Computed values

Compound  Space group  Case  Functional  Remark  Result
4H-silicon carbide  -  Te atom occupying a C lattice site, 4H, C(k) site, neutral charge state, defect concentration 1×10²⁰ cm⁻³  PBEsol (partly with r2SCAN force constants) + T-matrix and Boltzmann transport  the same calculation in r2SCAN missed its lab check; from a small supercell, whose images affect the defect strongly  mean phonon-defect scattering rate from the mass change alone (2 THz) 1.9 ns⁻¹; mean phonon-defect scattering rate from the mass change alone (3 THz) 18 ns⁻¹; mean phonon-defect scattering rate from the mass change alone (4 THz) 170 ns⁻¹; mean phonon-defect scattering rate from the mass change alone (6 THz) 200 ns⁻¹; mean phonon-defect scattering rate from the mass change alone (8 THz) 67 ns⁻¹; mean phonon-defect scattering rate from the mass change alone (12 THz) 81 ns⁻¹
zinc(II) oxide  -  Y atom occupying a Zn lattice site, N_defect = 1e20 cm^-3, charge state +1, free-carrier scattering omitted  PBEsol (partly with r2SCAN force constants) + T-matrix and Boltzmann transport  the same calculation in r2SCAN missed its lab check on dopants that give free carriers  mean phonon-defect scattering rate from the mass change alone (1.5 THz) 0.16 ns⁻¹; mean phonon-defect scattering rate from the mass change alone (2 THz) 0.74 ns⁻¹; mean phonon-defect scattering rate from the mass change alone (3 THz) 7.1 ns⁻¹; mean phonon-defect scattering rate from the mass change alone (4 THz) 5.9 ns⁻¹
MgO  Fm-3m  Sc on Mg's site, charge +1, no free-carrier scattering, 1e20 defects/cm³  HSE06 (partly with r2SCAN force constants) + T-matrix and Boltzmann transport  the same calculation in r2SCAN missed its lab check on dopants that give free carriers  mean phonon-defect scattering rate from the mass change alone (2 THz) 0.074 ns⁻¹; mean phonon-defect scattering rate from the mass change alone (3 THz) 0.46 ns⁻¹; mean phonon-defect scattering rate from the mass change alone (4 THz) 2.0 ns⁻¹; mean phonon-defect scattering rate from the mass change alone (6 THz) 35 ns⁻¹; mean phonon-defect scattering rate from the mass change alone (8 THz) 50 ns⁻¹; mean phonon-defect scattering rate from the mass change alone (12 THz) 14 ns⁻¹
gallium(III) nitride  -  B atom occupying a Ga lattice site, defect conc. 1E20/cm³, charge 0  PBEsol (partly with r2SCAN force constants) + T-matrix and Boltzmann transport  the same calculation in r2SCAN missed its lab check; from a small supercell, whose images affect the defect strongly  mean phonon-defect scattering rate from the mass change alone (1 THz) 0.033 ns⁻¹; mean phonon-defect scattering rate from the mass change alone (1.5 THz) 0.16 ns⁻¹; mean phonon-defect scattering rate from the mass change alone (2 THz) 0.49 ns⁻¹; mean phonon-defect scattering rate from the mass change alone (3 THz) 2.2 ns⁻¹; mean phonon-defect scattering rate from the mass change alone (4 THz) 7.4 ns⁻¹; mean phonon-defect scattering rate from the mass change alone (6 THz) 46 ns⁻¹
beta-Ga2O3  C2/m  Mg on Ga's site, octahedral Ga site, charge -1, no free-carrier scattering, 1e20 defects/cm³  PBEsol (partly with r2SCAN force constants) + T-matrix and Boltzmann transport  the same calculation in r2SCAN missed its lab check on dopants that give free carriers  mean phonon-defect scattering rate from the mass change alone (1.5 THz) 0.19 ns⁻¹; mean phonon-defect scattering rate from the mass change alone (2 THz) 0.67 ns⁻¹; mean phonon-defect scattering rate from the mass change alone (3 THz) 2.3 ns⁻¹; mean phonon-defect scattering rate from the mass change alone (4 THz) 14 ns⁻¹; mean phonon-defect scattering rate from the mass change alone (6 THz) 41 ns⁻¹
alpha-aluminum oxide  R-3c  Ta atom occupying an Al lattice site, N_defect = 1e20 cm^-3, charge state +2, free-carrier scattering omitted  HSE06 (partly with r2SCAN force constants) + T-matrix and Boltzmann transport  the same calculation in r2SCAN missed its lab check on dopants that give free carriers  mean phonon-defect scattering rate from the mass change alone (2 THz) 4.2 ns⁻¹; mean phonon-defect scattering rate from the mass change alone (3 THz) 67 ns⁻¹; mean phonon-defect scattering rate from the mass change alone (4 THz) 550 ns⁻¹; mean phonon-defect scattering rate from the mass change alone (6 THz) 84 ns⁻¹; mean phonon-defect scattering rate from the mass change alone (8 THz) 69 ns⁻¹; mean phonon-defect scattering rate from the mass change alone (12 THz) 42 ns⁻¹